HSE06+D3(BJ) gives monoclinic Hf3 Se6 Te2 Zr1 (P2/m, monoclinic) a theoretical band gap of 0.0 eV. DFT (PBEsol) gives tetragonal Al3 Gd1 Sn1 (I4mm, tetragonal) (using the GdGaAl3 cell parameters) a magnetic moment of 1.4 μB/atom. DFT-LDA predicts that trigonal S3 Se1 Te2 Zn6 (P3m1, trigonal) (remark: doubtful: it includes the strain energy of another functional's geometry) has a formation energy of -0.6 eV/atom. DFT (PBEsol) predicts that cubic Fe3 O1 Pd1 (Pm-3m, cubic) has a density of states within about 0.2 eV of the Fermi level of 0.832 states/eV per atom, a spin polarisation near the Fermi level of -83.44 %, a shear modulus (Hill average) of 83.53 GPa, a Young's modulus (Hill average) of 220.6 GPa, an elastic constant C11 of 321.9 GPa and an elastic constant C12 of 146.3 GPa.